Calculated properties

crystal, space group, functional, calculated bandgap [eV]
Ba5Hf4O13, I4/mmm, DD-PBE0 on r²SCAN+rVV10 geometries, 5.63